Simulation summary

According to one-shot HSE06 on r2SCAN+rVV10 orbitals and geometries, a free-standing (010) slab of monoclinic (P21/c) Hf0.5Zr0.5O2 with 6 cation layers (alternating Hf and Zr planes, 2 O replaced by NH per 27 Å² cell on each surface) (remark: not checked against measurements; sensitive to the arrangement of H) has a change in ionization potential relative to the bare film (from the bulk VBM, averaged over both surfaces) of -2.32 eV. At the one-shot HSE06 on r2SCAN+rVV10 orbitals and geometries level, a t-ZrO2 (112) slab in vacuum (P42/nmc, 8 cation layers) (indexed with a = 3.6 Å, b = 3.6 Å, c = 5.2 Å, coverage of 1 HCl per 37 Å² on each surface) (remark: not checked against measurements; it may have no barrier to the lower form; sensitive to the arrangement of H; only metastable) shows a change in ionization potential relative to the bare film (from the bulk VBM, averaged over both surfaces) of 2.48 eV. According to one-shot HSE06 on r2SCAN+rVV10 orbitals and geometries, a free-standing (001) slab of monoclinic (P21/c) HfO2 with 6 cation layers (with 3 adsorbed H2O per face in a 26 Å² surface unit cell) (remark: not checked against measurements; some molecules are loosely bound and turn easily; sensitive to the arrangement of H) has a change in ionization potential relative to the bare film (from the bulk VBM, averaged over both surfaces) of -0.77 eV.